DFT results

We ran the study of a defect (r²SCAN+rVV10, against HSE06's band edges) on H at an interstitial site in rhodium(III) iodide in C2/m and found that its defect formation energy (DFE) with EF at the center of the band gap, under defect-favoring growth conditions is 1.81 eV.
When the (110) surface of TaSb3O8 in Pc is calculated with DFT-r2SCAN, the surface formation energy is 0.9 J/m².
We ran DFT-r2SCAN on the (10-16) LuCu2Ga surface in P63/mmc and found that its work function φ is 3.6 eV.
We ran DFT-r2SCAN on Mg3CuAu4 in P4/mmm and found that its ρ is 11.50 g/cm3, its formation energy with respect to competing phases is 13 meV per atom, its cohesive energy is 3.31 eV atom⁻¹ and its density of states at the Fermi level is 0.27 per eV per atom.
We ran DFT-r2SCAN on the (130) HfTi2N4 surface in Cmcm and found that its surface formation energy is 1.6 J/m².
We ran r²SCAN+rVV10 on Rh2BiSb in P-6m2 and found that its B0 is 147 GPa.
When YNi4Al in Cmmm is calculated with DFT-r2SCAN, the B0 is 152 GPa.
We ran r²SCAN+rVV10 on In2AlAs3 in I-4m2 and found that its ρ is 5.09 g/cm3, its formation energy with respect to competing phases is 13 meV per atom and its cohesive energy is 3.47 eV atom⁻¹.
We ran r²SCAN+U (on a learned potential's structures, which DFT didn't relax again where its forces were small, with any size correction from that potential's own relaxations) on hexagonal FeInO3 (remark: here with no correction for the supercell's size) and found that its activation energy for oxygen migration by the vacancy mechanism along the most favourable path is 1.27 eV.
We ran DFT-HSE06 on Bi2CoFeO6 in P4mm and found that its computed band gap is 2.7 eV.
When Mg replacing In in ordered AgInSe1.5S0.5 in C2 is calculated with the study of a defect (r²SCAN+rVV10, against HSE06's band edges), the defect formation energy (DFE) with EF at the center of the band gap, under defect-favoring growth conditions is 0.77 eV.
We ran r²SCAN, against HSE06's band edges on Ni on Zr's site in Bi2ZrO5 in Pnma and found that its acceptor transition level relative to the valence band maximum is 0.12 eV and its ionisation energy of the defect's deepest level with respect to the closer band edge is 0.18 eV.
When MgInGaS4 in I-4 is calculated with r²SCAN+rVV10, the shear elastic modulus is 21 GPa and the Young's modulus is 54 GPa.
We ran DFT-r2SCAN on HfCoGe2 in Pbam and found that its shear elastic modulus is 89 GPa and its Young's modulus is 222 GPa.
When In4SiS4 in Pa-3 is calculated with DFT-r2SCAN, the net magnetic moment μ is 0.0 μ_B/atom.
When ordered Mg0.8Zn0.2O in C2/m is calculated with derived from HSE06, and from the study of self-trapping (r²SCAN+rVV10, with the carrier's self-interaction removed), with any spin-orbit correction, the computed bandgap with any SOC correction, minus the depth of the hole polaron level is 3.85 eV.